Calculated properties

[LAK ΔSCF on r²SCAN geometries] orthorhombic Hf₀.₅Zr₀.₅O₂ sandwiched between two TiN(111) electrodes, Zr atom (bonded to 4 O at 2.08 to 2.23 Å, 1 H at 2.17 Å and 1 Ti at 3.06 Å; bonded to the added H; 2.8 Å into the orthorhombic Hf0.5Zr0.5O2 from the electrode's outer plane that the polarization points towards) at interstitial H (1.8 Å into the orthorhombic Hf0.5Zr0.5O2 from the electrode's outer plane that the polarization points towards) in a stack (remark: atoms' shifts narrowly missed their lab check; one small model of the interface; the stack's own moments are left out; a final state screened by an electron from the metal, up to 1 eV under the poorly screened one; the oxide's binding energies are probably too high): E_B^F(Zr 3d, solid) − E_B^V(Zr 3d, ZrF₄ gas) = -10.06 eV